Within r2SCAN, carbon at the Σ5 (310)[001] symmetric tilt grain boundary in fcc rhodium (one impurity atom per 0.91 nm²) (remark: not checked against measurements) is found to have a ΔEFS, interstitial solute from bulk Rh to the cleaved surface, solute not relocated after cleavage (negative if bound) of -1.37 eV.
interfacial B in the Rh(111)/Ti-TiN(111) coincidence interface (Ti-terminated TiN) (one impurity atom per 1.00 nm², near-coincidence match of 16:13 surface cells, in-plane rotation 13.9°, misfit accommodated by straining TiN -0.4% and -0.4%) was studied in r2SCAN (remark: not checked against measurements; an idealized interface, with no sites tried inside the TiN; the conductor would break within itself first), where its free-surface segregation energy from an interstitial site in bulk Rh (negative if bound), solute on the TiN fracture surface equals 0.94 eV.
Within r2SCAN, C at the coincidence-lattice interface between Rh(111) and Si-terminated 3C-SiC(111) (one impurity atom per 0.75 nm², near-coincidence match of 4:3 surface cells, in-plane rotation 30°, misfit accommodated by straining SiC 0.7% and 0.7%) (remark: not checked against measurements; an idealized interface, with no sites tried inside the SiC; the conductor would break within itself first) is found to have a surface segregation energy of an interstitial solute from bulk Rh onto the Rh fracture surface (< 0 when bound) of -0.75 eV.
nitrogen at the coincidence-lattice interface of rhodium (111) with the (0001) face of β-phase Si3N4 (one impurity atom per 1.56 nm², near-coincidence match of 25:3 surface cells, in-plane rotation 30°, misfit accommodated by straining Si3N4 2% and 2%) was studied in r2SCAN (remark: not checked against measurements; an idealized interface, with no sites tried inside the Si3N4; the host has moments that may be an artifact; may not be fully relaxed), where its surface segregation energy of an interstitial solute from bulk Rh onto the Rh fracture surface (< 0 when bound) equals -2.24 eV.
Within r2SCAN, O segregant at the Ta-terminated Rh(111)/WC-type TaN(0001) coincidence interface (one impurity atom per 1.00 nm², near-coincidence match of 16:13 surface cells, in-plane rotation 13.9°, misfit accommodated by straining TaN 1.5% and 1.5%) (remark: not checked against measurements; an idealized interface, with no sites tried inside the TaN; the host has moments that may be an artifact; the conductor would break within itself first) is found to have a free-surface segregation energy from an interstitial site in bulk Rh (negative if bound), solute on the TaN fracture surface of -6.76 eV.
Within r2SCAN, interfacial H at coincident Rh(111)/Ti(0001) (one solute atom per 1.00 nm², with Ti strained 1.6% and 1.6% to fit a 16:13 surface-cell match at 13.9° rotation) (remark: not checked against measurements; an idealized interface, with no sites tried inside the Ti; the conductor would break within itself first) is found to have a surface segregation energy of an interstitial solute from bulk Rh onto the Rh fracture surface (< 0 when bound) of -0.87 eV.
N dopant at the coincident-lattice interphase boundary between Rh(111) and body-centred cubic Ta(110) (one solute atom per 0.75 nm², with Ta strained -0.4% and -2.4% to fit a 6:5 surface-cell match at 19.5° rotation) was studied in r2SCAN (remark: not checked against measurements; an idealized interface, with no sites tried inside the Ta; the host has moments that may be an artifact; the conductor would break within itself first), where its surface segregation energy of an interstitial solute from bulk Rh onto the Rh fracture surface (< 0 when bound) equals -2.21 eV.
Within r2SCAN+rVV10, C at the coincidence interface between Rh(111) and bilayer graphene (solute density one per 0.81 nm², 13:16 coincidence cell, 13.9° rotation, graphene strained by -1.6% and -1.6%) (remark: not checked against measurements; an idealized interface, with no sites tried inside the graphene; the host has moments that may be an artifact; may not be fully relaxed) is found to have a free-surface segregation energy from an interstitial site in bulk Rh (negative if bound) (solute on the graphene fracture surface) of 5.41 eV.